Computed values

When pyridine adsorbed on hydroxylated α-Al2O3(0001), with 15.3 bridging OH per nm² (coverage 0.73 per nm², intact) is calculated with r2SCAN+rVV10 (remark: not checked against measurements), the adsorption energy (negative if bound) is -0.63 eV. We ran RPBE//rev-vdW-DF2 on N2H4 on NH-precovered Mo(110) (7.1 NH/nm²) (1.12 nm² cell) (remark: the same calculation in rev-vdW-DF2 missed its lab check on clean surfaces; the layer has a lower arrangement that the search missed; the search may have missed a lower arrangement of the layer) and found that its adsorption energy E_ads (negative = bound) is -0.16 eV and its change in adsorption energy relative to the clean surface (positive = weaker binding) is 0.75 eV.